{"compound": "Ti2V2O7", "space_group": "P1", "method": "r2SCAN+U", "electron DOS mass mde [m0]": 4.7, "Nc at 300 K [cm⁻³]": 2.6e+20, "energy offset of the next same-spin conduction band [eV]": 0.08, "exchange splitting between the conduction band minima of the two spin channels [eV]": 0.07, "hole effective mass [m0]": 4.1, "hole density-of-states effective mass [m0]": 3.3}
{"compound": "CaF6Te", "space_group": "Fm-3m, no. 225", "method": "r2SCAN meta-GGA", "electron DOS mass mde [m0]": 3.5, "Nc at 300 K [cm⁻³]": 1.6e+20, "energy separation between the two lowest conduction bands [eV]": 0.29, "hole effective mass [m0]": 1.8, "hole density-of-states effective mass [m0]": 4.1, "VB effective density of states at 300 K [cm⁻³]": 2.1e+20}
{"compound": "Gd2Si2O7", "space_group": "P-1", "method": "r2SCAN meta-GGA", "electron DOS mass mde [m0]": 28, "Nc at 300 K [cm⁻³]": 3.8e+21, "energy offset of the next same-spin conduction band [eV]": 0.00, "exchange splitting between the conduction band minima of the two spin channels [eV]": 0.14, "hole effective mass [m0]": 11, "hole density-of-states effective mass [m0]": 5.9}
{"compound": "KRb2S4U", "space_group": "P2/m, no. 10", "method": "r2SCAN+rVV10", "electron DOS mass mde [m0]": 17, "Nc at 300 K [cm⁻³]": 1.8e+21, "energy offset of the next same-spin conduction band [eV]": 0.00, "hole density-of-states effective mass [m0]": 27, "VB effective density of states at 300 K [cm⁻³]": 3.5e+21, "spacing between the uppermost valence band and the next one of like spin [eV]": 0.15}